Simulation summary

According to HSE06, a (100)-oriented NaRbO surface [No. 129] (4.0 Å film) has an ionization potential of 2.54 eV.